Simulation summary

SrRhIrGe2 [I-4m2], neutral Ge-on-Rh antisite, 25-atom cell by rev-vdW-DF2 → average DOS within approximately ±0.4 eV of the Fermi level 0.384 states/eV per atom
Nb3C2 [R-3c, No. 167] by r2SCAN-L → average DOS within approximately ±0.4 eV of the Fermi level 0.443 states/eV per atom
Ru2ZnAl3 [P4/mmm, No. 123] by DFT (PBEsol) → average DOS within approximately ±0.4 eV of the Fermi level 0.297 states/eV per atom
Ti2RuB2 [P4/mbm, No. 127], neutral vacancy on the Ti sublattice (VTi), cell size N_atoms = 30 by MS0 → average DOS within approximately ±0.4 eV of the Fermi level 0.301 states/eV per atom
HfPdZn4 [P6/mmm, No. 191], neutral N interstitial (N_i), cell size N_atoms = 36 by SOGGA11 → average DOS within approximately ±0.4 eV of the Fermi level 0.325 states/eV per atom
B2 CoGa [Pm-3m, No. 221], Pd substituting for Co (PdCo), substituted fraction x = 1/16 by vdW-DF-cx → average DOS within approximately ±0.4 eV of the Fermi level 0.609 states/eV per atom, near-EF spin polarization 10.15 %, net spin magnetic moment per cell 2.727 Bohr magnetons, largest single-site spin moment (m_max) 0.262 Bohr magnetons
TiVMo2N4 [P-6m2, No. 187], F substituting for N (F_N) (next to 3 Mo and 3 V), substituted fraction x = 1/16 by optB88-vdW → average DOS within approximately ±0.4 eV of the Fermi level 0.449 states/eV per atom
Ca5Sn3H [Fmmm], Pb substituting for Ca (4-fold site), 1 in 20 by DFT (r2SCAN) → average DOS within approximately ±0.4 eV of the Fermi level 0.371 states/eV per atom
LaGd3Cd12 [P-6m2, No. 187] by DFT (PBEsol) → average DOS within approximately ±0.4 eV of the Fermi level 0.992 states/eV per atom, near-EF spin polarization -43.30 %, maximum zone-centre vibrational frequency of the computational cell 147.4 cm-1, largest single-site spin moment (m_max) 7.098 Bohr magnetons, mixing energy relative to GdCd3 and LaCd3 in the P63/mmc structure 5.275 meV/atom
LaAuBi2 [P4/nmm], Lu substituting for La, 1 in 8 by DFT (PBEsol) → average DOS within approximately ±0.4 eV of the Fermi level 0.442 states/eV per atom
hcp Ag by hybrid DFT (HSE06) → average DOS within approximately ±0.4 eV of the Fermi level 0.240 states/eV per atom
SrFe2PAs [I4mm, No. 107], Ga substituting for As (GaAs), substituted fraction x = 1/5 by DFT (LDA) → average DOS within approximately ±0.4 eV of the Fermi level 0.733 states/eV per atom
Ba6RhSb2 [P31m, No. 157] by rev-vdW-DF2 → average DOS within approximately ±0.4 eV of the Fermi level 0.835 states/eV per atom
Nb8V [I4/mmm, No. 139] by DFT (LDA) → average DOS within approximately ±0.4 eV of the Fermi level 1.438 states/eV per atom
Hf3Ta3Ir10 [P2/m, No. 10] by DFT (LDA) → average DOS within approximately ±0.4 eV of the Fermi level 0.512 states/eV per atom
Zr3Ti3Ge2Si [P31m, No. 157], Bi substituting for Ge (BiGe), substituted fraction x = 1/12 by DFT (PBEsol) → average DOS within approximately ±0.4 eV of the Fermi level 0.705 states/eV per atom